Simulation summary

LAK ΔSCF on r2SCAN geometries gives a Zn atom (neighbours O at 1.89, 1.95, 1.95 and 2.02 Å; nearest metal Zn at 2.75 Å) in amorphous gallium-zinc oxide (1:2 Ga:Zn) (pristine, quenched model 7) (remark: not checked against measurements; a learned potential made the glass) a Zn 2p core-level binding energy shift relative to the Zn average in the defect-free film of 0.14 eV.

r2SCAN ΔSCF predicts that the metal atom (of those within 4 Å) whose 1s level changes most at interstitial H (charge +1) in amorphous In-Zn oxide (In:Zn = 1:1) (remark: not checked against measurements; a learned potential made the glass; without the cell's charged background, about 0.2 eV higher per unit of positive charge; some sites aren't minima in HSE06; some sites include a lasting rearrangement of the glass) has a mean Zn 2p core-level binding-energy shift over 14 Zn sites (relative to the Zn mean in the defect-free film) of 0.32 eV, a lowest shift in Zn 2p core-electron binding energy (ΔCEBE) among 14 zinc sites, measured from the zinc mean in the defect-free film of -0.21 eV and a Zn 2p core-level binding energy shift relative to the Zn average in the defect-free film (maximum over 14 sites where the atom is Zn) of 0.87 eV.

r2SCAN ΔSCF gives the nearest metal to an H on metal at an O vacancy holding one H (charge -1; with two electrons trapped on metals) in amorphous In-Ga-Zn-O (In:Ga:Zn = 4:2:3) (remark: not checked against measurements; a learned potential made the glass; without the cell's charged background, about 0.2 eV higher per unit of positive charge; most sites may ionize in a larger cell; most sites are probably less stable than at charge +1) a mean Zn 2p core-level binding-energy shift over 8 Zn sites (relative to the Zn mean in the defect-free film) of -0.09 eV, a lowest shift in Zn 2p core-electron binding energy (ΔCEBE) among 8 zinc sites, measured from the zinc mean in the defect-free film of -0.34 eV and a Zn 2p core-level binding energy shift relative to the Zn average in the defect-free film (maximum over 8 sites where the atom is Zn) of 0.17 eV.

LAK ΔSCF on r2SCAN geometries gives a Zn atom (neighbours O at 1.95, 1.95, 2.00 and 2.10 Å; nearest metal Zn at 2.86 Å; 2.65 Å from the defect) at an O vacancy (charge +2; the missing O was bonded to 2 In and 1 Zn; nearest metals In at 2.4 Å, In at 2.4 Å, Zn at 2.7 Å, Zn at 3.0 Å and Zn at 3.4 Å) in amorphous indium-zinc oxide (1:3 In:Zn) (remark: not checked against measurements; a learned potential made the glass; without the cell's charged background, about 0.2 eV higher per unit of positive charge) a Zn 2p core-level binding energy shift relative to the Zn average in the defect-free film of 0.14 eV.

LAK ΔSCF on r2SCAN geometries predicts that a Zn atom (neighbours O at 1.95, 2.02 and 2.05 Å; H at 1.62 Å; nearest metal Zn at 3.09 Å; 1.62 Å from the defect) at two interstitial H from a split H2 (charge 0; as one H on metal and a hydroxyl; the metals nearest to either H are Zn at 1.6 Å, Zn at 2.4 Å, Zn at 2.5 Å, In at 2.6 Å and In at 2.7 Å) in amorphous indium-zinc oxide (1:5 In:Zn) (remark: not checked against measurements; a learned potential made the glass; includes a lasting rearrangement of the glass) has a Zn 2p core-level binding energy shift relative to the Zn average in the defect-free film of 0.14 eV.

HSE06 ΔSCF on r2SCAN geometries predicts that a Zn atom (neighbours O at 1.90, 1.97, 1.99 and 2.09 Å; nearest metal Ga at 2.93 Å; 3.14 Å from the defect) at interstitial H (charge +1; as a hydroxyl; nearest metals Zn at 2.4 Å, Ga at 2.6 Å, Zn at 2.6 Å, Zn at 2.7 Å and In at 2.8 Å) in amorphous In-Ga-Zn oxide (In:Ga:Zn = 5:1:6) (remark: not checked against measurements; a learned potential made the glass; without the cell's charged background, about 0.2 eV higher per unit of positive charge) has a Zn 2p core-level binding energy shift relative to the Zn average in the defect-free film of 0.46 eV.

HSE06 ΔSCF on r2SCAN geometries gives a Zn atom (neighbours O at 1.81, 1.88 and 1.98 Å; nearest metal In at 2.94 Å; 2.48 Å from the defect) at an O vacancy (charge +2; the missing O was bonded to 2 In and 1 Zn; nearest metals In at 2.4 Å, Zn at 2.5 Å, In at 2.6 Å, In at 3.3 Å and In at 3.6 Å) in amorphous In-Ga-Zn-O (In:Ga:Zn = 10:1:1) (remark: not checked against measurements; a learned potential made the glass; the structure isn't a minimum in HSE06; includes a lasting rearrangement of the glass; without the cell's charged background, about 0.2 eV higher per unit of positive charge) a Zn 2p core-level binding energy shift relative to the Zn average in the defect-free film of 0.62 eV.

r2SCAN ΔSCF on HSE06 geometries predicts that a Zn atom (bonded to 4 O at 1.91 to 2.07 Å; 2.1 Å from the defect's centre; 5.4 Å into the amorphous In3GaZn2O8 from the interface) at an O vacancy (charge 0; 4.0 Å into the amorphous In3GaZn2O8 from the interface) in a stack of bilayer of a-HfO2 on top of a-In3GaZn2O8 (remark: atoms' shifts narrowly missed their lab check; one small model of the interface; includes a wider rearrangement of the stack; atoms move off their sites; the defect has rebonded away from its first site) has a ΔBE(Zn 2p) vs. the interior mean of defect-free amorphous In3GaZn2O8 of 0.30 eV.

HSE06 ΔSCF on r2SCAN geometries predicts that a Zn atom (neighbours O at 1.91, 1.93 and 2.05 Å; H at 1.70 Å; nearest metal Zn at 2.52 Å; 1.7 Å from the defect) at an O vacancy holding one H (charge +1; as H on metal; the missing O was bonded to 1 In and 3 Zn; nearest metals Zn at 1.9 Å, Zn at 2.3 Å, Zn at 2.5 Å, In at 2.8 Å and Zn at 3.8 Å) in amorphous In-Ga-Zn-O (In:Ga:Zn = 2:1:2) (remark: not checked against measurements; a learned potential made the glass; without the cell's charged background, about 0.2 eV higher per unit of positive charge) has a Zn 2p core-level binding energy shift relative to the Zn average in the defect-free film of 0.34 eV.

PBEsol ΔSCF on HSE06 geometries gives a Zn atom (bonded to 4 O at 1.96 to 2.07 Å; 2.4 Å from the defect's centre; 6.9 Å into the amorphous InGaZnO4 from the interface) at an O vacancy with added F (charge +1; 6.0 Å into the amorphous InGaZnO4 from the interface) in a stack of bilayer of a-Al2O3 on top of a-InGaZnO4 (remark: atoms' shifts narrowly missed their lab check; one small model of the interface; includes a wider rearrangement of the stack) a ΔBE(Zn 2p) vs. the interior mean of defect-free amorphous InGaZnO4 of -0.20 eV, an initial-state Zn 2p CLS vs. the mean line of the defect-free a-InGaZnO4 interior of -0.23 eV and a screening contribution to the Zn 2p binding-energy shift with respect to the average inside the a-InGaZnO4 without the defect of 0.03 eV.

r2SCAN ΔSCF predicts that a Zn atom (neighbours O at 1.90, 1.92 and 2.00 Å; H at 1.69 Å; nearest metal Zn at 2.77 Å; 1.69 Å from the defect) at interstitial H (charge -1; as H on metal; nearest metals Zn at 1.7 Å, Ga at 1.8 Å, Zn at 2.2 Å, Zn at 3.0 Å and Zn at 3.1 Å) in amorphous gallium-zinc oxide (1:5 Ga:Zn) (remark: not checked against measurements; a learned potential made the glass; usually not the lowest form at this charge; without the cell's charged background, about 0.2 eV higher per unit of positive charge) has a Zn 2p core-level binding energy shift relative to the Zn average in the defect-free film of -0.23 eV.

r2SCAN ΔSCF predicts that a Zn atom (with a share of the trapped electrons; neighbours O at 2.02, 2.06 and 2.10 Å; nearest metal Ga at 2.71 Å; 1.48 Å from the defect) at an O vacancy (charge 0; the missing O was bonded to 2 In, 1 Ga and 1 Zn; nearest metals Zn at 1.5 Å, Ga at 1.7 Å, In at 2.2 Å, In at 2.7 Å and In at 3.2 Å) in amorphous In-Ga-Zn oxide (In:Ga:Zn = 3:2:1) (remark: not checked against measurements; a learned potential made the glass) has a Zn 2p core-level binding energy shift relative to the Zn average in the defect-free film of 0.39 eV.

PBEsol ΔSCF on HSE06 geometries predicts that a Zn atom (bonded to 4 O at 1.97 to 2.18 Å; 4.5 Å from the defect's centre; 0.9 Å into the amorphous InGaZnO4 from the interface) at an O vacancy with 2 N in place of 2 O beside it (charge +6; 4.0 Å into the amorphous InGaZnO4 from the interface) in a stack of amorphous SiO2 on an amorphous InGaZnO4 substrate (structural model 2) (remark: atoms' shifts narrowly missed their lab check; one small model of the interface; includes a wider rearrangement of the stack; an unsure alignment; atoms move off their sites; the defect has rebonded away from its first site; a final state kept from drawing electrons into an empty level) has a defect-induced shift in the Zn 2p binding energy of the same atom of 1.47 eV, a Zn 2p chemical shift due to initial-state effects, relative to the same atom in the defect-free system of 1.39 eV and a contribution of final-state screening to the zinc 2p XPS shift compared with the same atom without the defect of 0.08 eV.

HSE06 ΔSCF on r2SCAN geometries predicts that a Zn atom (neighbours O at 1.98, 2.01, 2.08 and 2.12 Å; H at 1.68 Å; nearest metal Zn at 2.74 Å; 1.68 Å from the defect) at an O vacancy holding one H (charge -1; as H on metal; the missing O was bonded to 1 In, 1 Ga and 1 Zn; nearest metals Ga at 1.5 Å, In at 1.9 Å, Zn at 2.4 Å, Ga at 3.4 Å and Ga at 3.6 Å) in amorphous In-Ga-Zn-O (In:Ga:Zn = 2:1:1) (remark: not checked against measurements; a learned potential made the glass; it may ionize in a larger cell; metals trap two of the electrons, and in HSE06 such forms are almost never as stable as charge +1; without the cell's charged background, about 0.2 eV higher per unit of positive charge) has a Zn 2p core-level binding energy shift relative to the Zn average in the defect-free film of -0.34 eV.

PBEsol ΔSCF on HSE06 geometries predicts that a Zn atom (bonded to 3 O at 1.95 to 2.15 Å and 1 C at 2.13 Å; bonded to the added C; 2.0 Å into the amorphous InGaZn4O7 from the interface) at C on O's site with added H (charge 0; spin moment 1 μB; 1.4 Å into the amorphous InGaZn4O7 from the interface) in a stack of amorphous Al2O3 on amorphous InGaZn4O7 (remark: atoms' shifts narrowly missed their lab check; one small model of the interface; the mean of any spin-split line; includes a wider rearrangement of the stack; atoms move off their sites) has a ΔBE(Zn 2p) vs. the interior mean of defect-free amorphous InGaZn4O7 of 0.15 eV.

r2SCAN ΔSCF gives a Zn atom (with a share of the trapped electrons; neighbours O at 1.96, 2.00 and 2.09 Å; nearest metal Ga at 2.45 Å; 3.05 Å from the defect) at interstitial H (charge -1; as a hydroxyl; nearest metals Ga at 2.3 Å, Ga at 2.6 Å, Ga at 2.7 Å, Zn at 3.0 Å and Ga at 3.2 Å) in amorphous gallium-zinc oxide (5:1 Ga:Zn) (remark: not checked against measurements; a learned potential made the glass; metals trap two of the electrons; includes a lasting rearrangement of the glass; without the cell's charged background, about 0.2 eV higher per unit of positive charge) a Zn 2p core-level binding energy shift relative to the Zn average in the defect-free film of 0.05 eV.

LAK ΔSCF on r2SCAN geometries predicts that a random atom in amorphous In-Zn oxide (In:Zn = 2:1) (defect-free) (remark: not checked against measurements; a learned potential made the glass) has a Zn 2p chemical shift with respect to the average Zn 2p binding energy in the defect-free film, highest of 16 sites of 0.53 eV, a 1σ of the Zn 2p CLS (N = 16 sites) of 0.30 eV, a Zn 2p ⟨ΔE_b⟩ over the 13 sites with bonds to 4 O (zero at the mean Zn binding energy of the film without defects) of -0.02 eV and a Zn 2p ⟨ΔE_b⟩ over the 3 sites with bonds to 5 O (zero at the mean Zn binding energy of the film without defects) of -0.16 eV.

HSE06 ΔSCF on r2SCAN geometries predicts that a Zn atom (with a share of the trapped electrons; neighbours O at 1.95, 1.96 and 2.01 Å; nearest metal In at 2.65 Å; 2.09 Å from the defect) at an O vacancy (charge 0; the missing O was bonded to 2 In and 2 Zn; nearest metals In at 1.7 Å, Zn at 2.1 Å, Zn at 2.4 Å, In at 2.6 Å and Zn at 3.2 Å) in amorphous indium-zinc oxide (1:2 In:Zn) (remark: not checked against measurements; a learned potential made the glass; it may ionize in a larger cell) has a Zn 2p core-level binding energy shift relative to the Zn average in the defect-free film of -0.22 eV.

LAK ΔSCF on r2SCAN geometries predicts that a Zn atom (neighbours O at 1.92, 1.96, 1.98 and 2.11 Å; nearest metal Ga at 2.69 Å; 3.39 Å from the defect) at interstitial H (charge +1; as a hydroxyl; nearest metals Ga at 2.5 Å, Zn at 2.6 Å, Ga at 3.2 Å, Zn at 3.3 Å and Ga at 3.3 Å) in amorphous gallium-zinc oxide (2:1 Ga:Zn) (remark: not checked against measurements; a learned potential made the glass; includes a lasting rearrangement of the glass; without the cell's charged background, about 0.2 eV higher per unit of positive charge) has a Zn 2p core-level binding energy shift relative to the Zn average in the defect-free film of 0.06 eV.

HSE06 ΔSCF on r2SCAN geometries predicts that the nearest metal to an H on metal at an O vacancy holding one H (charge +1) in amorphous In-Ga-Zn-O (In:Ga:Zn = 5:1:3) (remark: not checked against measurements; a learned potential made the glass; without the cell's charged background, about 0.2 eV higher per unit of positive charge; some sites include a lasting rearrangement of the glass) has a mean Zn 2p core-level binding-energy shift over 6 Zn sites (relative to the Zn mean in the defect-free film) of 0.56 eV, a lowest shift in Zn 2p core-electron binding energy (ΔCEBE) among 6 zinc sites, measured from the zinc mean in the defect-free film of 0.35 eV and a Zn 2p core-level binding energy shift relative to the Zn average in the defect-free film (maximum over 6 sites where the atom is Zn) of 0.83 eV.